Compound	Space group	System	Method	Remark	Result	experimental value
Cd1 S1	P3m1, No. 156	-	r²SCAN	-	mean electron effective mass 0.15 m_e	Cd1 S1 (phase not stated): electron mass = 0.2 m_e (isotropic)
Pb1 Se4 Sn1 Zn2	Pmmm, No. 47	-	HSE06	-	density of states within about 0.2 eV of the Fermi level 0.145 states/eV per atom	-
TiAlO3	R3m	-	SevenNet-0+D3(BJ) (machine-learned potential)	-	volume 10.1 Å³/atom	-
Ba2 O8 Si3	P2<sub>1</sub>, No. 4	+1.5% (001) biaxial strain	PBEsol	doubtful	hole mass (harmonic mean over directions) 4.686 m_e	-
Co7 Mn1	Fm-3m, No. 225	+1% (001) biaxial strain	MEAM (force field)	-	volume 11.2 Å³/atom	-
C<sub>15</sub>H<sub>10</sub>O<sub>2</sub>	P-1, No. 2	under 0.5 GPa	HSE06+D3(BJ)	doubtful: the cell isn't fully relaxed	calculated smallest direct gap 2.470 eV	-
ZrIrCo4	F-43m	-	PBEsol	-	elastic constant C44 99.41 GPa; largest spin moment on one atom 1.449 μB; magnetocrystalline anisotropy (positive for an easy axis) 0.000 meV/atom; magnetocrystalline anisotropy per volume (positive for an easy axis) 0.000 MJ/m³; orbital moment of the most magnetic element 0.057 μB; Poisson's ratio (Hill average) 0.323	-
Al5Sb3Te3	Pmm2	+1.5% biaxial strain in the (001) plane	HSE06	-	volume 31.5 Å³/atom	-
As3 In8 Sb5	C222, No. 21	[100] axis strained by -2.4%, remaining dimensions unchanged	r²SCAN	-	density of states within about 0.4 eV of the Fermi level 0.396 states/eV per atom; uniaxial stress, positive in tension -2.207 GPa	-
Ru1 Si2	P4/mmm, No. 123	-	HSE06	doubtful: it includes the strain energy of another functional's geometry	formation energy -0.55 eV/atom	Ru1 Si2 (phase not stated): formation enthalpy = -16 kcal/mol (298 K)
Pb1 Se1	R3m, No. 160	-	PET-MAD-S 1.6 (machine-learned potential)	-	elastic constant C11 40.94 GPa; elastic constant C12 48.77 GPa; elastic constant C13 2.00 GPa; elastic constant C33 36.13 GPa; elastic constant C44 9.79 GPa	-
Ca1 Cd1 O1 S1	P6<sub>3</sub>mc, No. 186	+1% uniaxial deformation along [0001]	PBEsol	-	mean electron effective mass 0.25 m_e	-
Cr2 Mn1 Pb1 Se6	R3, No. 146	-	r²SCAN	-	calculated band gap 0.00 eV	-
Ba2 Cd1 O6 Se1	Fm-3m, No. 225	-	MACE-MPA-0 (machine-learned potential)	-	shear modulus (Hill average) 49.62 GPa; Young's modulus (Hill average) 126.4 GPa; elastic constant C11 152.7 GPa; elastic constant C12 63.37 GPa; elastic constant C44 53.21 GPa; Poisson's ratio (Hill average) 0.274	-
beta′-AgZn	Pm-3m, No. 221	-	MACE-MPA-0 (machine-learned potential)	without LO-TO splitting	highest zone-center phonon frequency 141 cm-1	-
Cd5 Hg2 Se7	R3m, No. 160	-	SevenNet-l3i5 (machine-learned potential)	-	shear modulus (Hill average) 13.30 GPa; Young's modulus (Hill average) 36.28 GPa; elastic constant C11 66.07 GPa; elastic constant C12 35.58 GPa; elastic constant C13 31.46 GPa; elastic constant C33 69.43 GPa	-
Al3NAs2	Imm2	-	r²SCAN	-	volume 17.8 Å³/atom	-
NaLi2WO4	I-42m	-	r²SCAN	-	volume 11.7 Å³/atom	-
Pt1 Si8 Zr7	Cm, No. 8	-	r²SCAN	-	density 6.241 g/cm³; mean distance to the nearest neighbour 2.554 Å; lattice constant a 10.64 Å; lattice constant b 7.505 Å; lattice constant c 7.059 Å; β of the conventional cell 92.00 °	-
CoRh3Cu4Al8	Imm2	+0.75% biaxial strain in the (001) plane	PBEsol	-	density of states within about 0.4 eV of the Fermi level 0.134 states/eV per atom; energy relative to the unstrained cell 1.427 meV/atom; mean in-plane stress, positive in tension 2.710 GPa	-
HfAg4Zn	F-43m	-	LDA	-	calculated band gap 0.00 eV	-
CsMg2I5	C2	-	r²SCAN	-	volume 45.8 Å³/atom	-
In1 N2 Sc1 Ti6	P4/mmm, No. 123	-	WC	doubtful: it includes the strain energy of another functional's geometry	formation energy -0.98 eV/atom	-
Ga4 In1 Na1 Se8	P-42m, No. 111	lattice parameters set to CuInGa<sub>4</sub>Se<sub>8</sub> values	HSE06	-	calculated smallest direct gap 1.851 eV	-